Calculated properties

RPA+ on r2SCAN's orbitals gives Al migration by the interstitial mechanism in HfO2 (polar orthorhombic, charge +1) (remark: this method missed its lab check) a ΔE<sub>m</sub> ([0 0 1] direction) of 2.10 eV.

hybrid DFT (HSE06) gives interstitial fluorine diffusion in θ-Al<sub>2</sub>O<sub>3</sub> (singly negative) (remark: this method missed its lab check) a ΔE<sub>m</sub> ([0 1 0] direction) of 0.68 eV.

RPA+ on HSE06's orbitals predicts that interstitial bromine diffusion in GaP (singly negative) (remark: The lowest form's or the saddle's largest moves, in the smaller cell and then in HSE06, add up to over 0.8 Å, so HSE06's value is less sure; In earlier runs, with structures that HSE06 relaxed itself, its barrier was 1.02 eV, so r2SCAN's may not suit this or the later methods; not checked against measurements) has an activation energy for 3D migration of 1.18 eV.

RPA+ on r2SCAN's orbitals predicts that interstitial cobalt diffusion in bulk 2H-WSe<sub>2</sub> (net charge 0, unpaired electrons: 1) (remark: At the lowest form or the saddle a carrier is only weakly bound, and spreads over much of the supercell; this method missed its lab check) has a migration energy barrier E<sub>m</sub> within the (0 0 1) plane of 0.94 eV.

CCSD(T) embedded in RPA+ predicts that interstitial nitrogen diffusion in anatase TiO<sub>2</sub> (triply positive) (remark: this method missed its lab check) has an activation energy for 3D migration of 1.67 eV.

hybrid DFT (HSE06) gives interstitial copper diffusion in ZnTe (singly positive) a migration barrier for 3D diffusion of 0.19 eV.

CCSD(T) embedded in RPA+ predicts that interstitial sodium diffusion in orthorhombic YF<sub>3</sub> (singly positive) (remark: this method missed its lab check) has a ΔE<sub>m</sub> ([0 1 0] direction) of 1.25 eV.

CCSD(T) embedded in RPA+ predicts that interstitial gallium diffusion in AlN (singly positive) (remark: this method missed its lab check) has a migration energy barrier E<sub>m</sub> within the (0 0 1) plane of 0.38 eV.

RPA+ on HSE06's orbitals predicts that interstitial phosphorus diffusion in 3C-SiC (triply positive) (remark: In r2SCAN a form with the displaced host atom further from the guest, or the host further rearranged, lies up to 0.5 eV below the lowest compact form; this method missed its lab check) has an activation energy for 3D migration of 1.73 eV.

RPA+ on HSE06's orbitals gives Al migration by the interstitial mechanism in GeO2 (α-quartz, charge +1) (remark: this method missed its lab check) an activation energy for 3D migration of 2.85 eV.

DFT (r2SCAN) gives diffusion of rhodium-site titanium via rhodium vacancies in Rh a migration barrier for 3D diffusion of 1.81 eV, a peak energy of the highest guest-atom jump of 1.07 eV, an activation energy for diffusion of 3.70 eV, a monovacancy formation energy of 1.81 eV and a dopant–vacancy binding energy (positive for a bound pair) of -0.08 eV.

DFT (r2SCAN) predicts that interstitial tin diffusion in GaAs (doubly positive) has an activation energy for 3D migration of 1.25 eV.

r2SCAN+rVV10 on a learned potential's paths predicts that Te migration by the vacancy mechanism in PbSnTe2 [P4/mmm] (charge: -2, path: the easiest) has a migration energy ΔE<sub>m</sub> of 1.09 eV.

HSE06 on a learned potential's paths gives oxygen vacancy migration in Sn<sub>2</sub>Sr<sub>3</sub>O<sub>7</sub> [No. 63] (ion charge: -2, path: the easiest) a migration energy ΔE<sub>m</sub> of 0.54 eV.

DFT (r2SCAN) gives Zn migration by the vacancy mechanism in AlAs (zinc-blende, on Al's site, paired with a vacancy of Al, charge -4) (remark: The guest and the vacancy have formal charges of one sign, so they may repel, and be kept together only by the definition; this method missed its lab check) an activation energy for 3D migration of 1.77 eV.

r2SCAN on a learned potential's paths gives Pd migration by the vacancy mechanism in D022 VPd3 [I4/mmm] (path: the easiest) a migration energy ΔE<sub>m</sub> of 1.15 eV.

hybrid DFT (HSE06) gives interstitial silicon diffusion in garnet Al<sub>5</sub>Y<sub>3</sub>O<sub>12</sub> [No. 230] (doubly positive) (remark: 1 of the search's elastic bands or relaxations gave no result, which could hide a lower path; In r2SCAN a form with the displaced host atom further from the guest, or the host further rearranged, lies up to 0.4 eV below the lowest compact form) a migration barrier for 3D diffusion of 1.33 eV.

hybrid DFT (HSE06) gives diffusion of gallium-site tin via gallium vacancies in GaN (doubly negative) a 2D migration barrier in the (0 0 1) plane of 2.43 eV and a peak energy of the highest guest-atom jump of 1.42 eV.

DFT (r2SCAN) predicts that interstitial nitrogen diffusion in bulk 2H-WS<sub>2</sub> [No. 194] (net charge 0, unpaired electrons: 1) has a 2D migration barrier in the (0 0 1) plane of 2.63 eV and an upper bound on the 3D migration barrier of 2.77 eV.

hybrid DFT (HSE06) gives interstitial germanium diffusion in orthorhombic Si<sub>2</sub>N<sub>2</sub>O [No. 36] (doubly positive) a barrier to migration in the [0 0 1] direction of 0.70 eV.

r2SCAN+U on a learned potential's paths predicts that gadolinium vacancy migration in orthorhombic VGdO<sub>3</sub> (ion charge: 3, path: the easiest) has a migration energy ΔE<sub>m</sub> of 2.88 eV.

r2SCAN on a learned potential's paths predicts that oxygen vacancy migration in B-Ta<sub>2</sub>O<sub>5</sub> [No. 15] (ion charge: -2, path: the easiest) has a migration energy ΔE<sub>m</sub> of 1.36 eV.

RPA+ on r2SCAN's orbitals predicts that interstitial indium diffusion in zinc blende ZnS (triply positive) (remark: In r2SCAN a form with the displaced host atom further from the guest, or the host further rearranged, lies up to 0.3 eV below the lowest compact form; this method missed its lab check) has an activation energy for 3D migration of 1.58 eV.

DFT (r2SCAN) gives interstitial argon diffusion in β-Si<sub>3</sub>N<sub>4</sub> (net charge 0) (remark: this method missed its lab check) a ΔE<sub>m</sub> ([0 0 1] direction) of 0.05 eV.

CCSD(T) embedded in RPA+ predicts that Cu migration by the interstitial mechanism in Sc2O3 (bixbyite, charge +1) (remark: this method missed its lab check) has an activation energy for 3D migration of 0.15 eV.

DFT (r2SCAN) predicts that interstitial aluminum diffusion in MgO (singly positive) has a migration barrier for 3D diffusion of 1.64 eV.

DFT (r2SCAN) gives K migration by the interstitial mechanism in InP (zinc-blende, charge +1) an activation energy for 3D migration of 1.29 eV.

DFT (r2SCAN) predicts that interstitial arsenic diffusion in hexagonal La<sub>2</sub>O<sub>3</sub> (triply positive) (remark: The lowest form's or the saddle's largest moves, in the smaller cell and then in HSE06, add up to over 0.8 Å, so HSE06's value is less sure; this method missed its lab check) has a migration energy barrier E<sub>m</sub> within the (0 0 1) plane of 2.27 eV.

RPA+ on HSE06's orbitals predicts that fluorine vacancy migration in LiF (singly positive) has a 1NN hop barrier (d = 2.82 Å) of 0.84 eV.

hybrid DFT (HSE06) predicts that interstitial zirconium diffusion in ZnSe (doubly positive, unpaired electrons: 2) (remark: The search reached its limit of time before it had tried every likely hop, so a lower path is likelier than usual; If the spin changes on the way, to 0 unpaired electrons, the barrier in r2SCAN could be as low as 0.74 eV; If the spin changes on the way, to 0 unpaired electrons, the barrier in HSE06 could be as low as 0.90 eV; this method missed its lab check) has an activation energy for 3D migration of 1.47 eV.

CCSD(T) embedded in RPA+ gives interstitial nickel diffusion in Si (net charge 0) (remark: In this method r2SCAN's two structures are level within 0.03 eV, so they probably aren't its own minimum and saddle, and its own barrier may be higher) an activation energy for 3D migration of 0.00 eV.

DFT (r2SCAN) predicts that In migration by the interstitial mechanism in HfZrO4 [Pc] (ordered ferroelectric, charge +1) has a barrier to migration in the [1 0 0] direction of 1.41 eV, an E<sub>m</sub> in the (0 1 0) plane (upper bound) of 1.49 eV and an upper bound on the 3D migration barrier of 1.91 eV.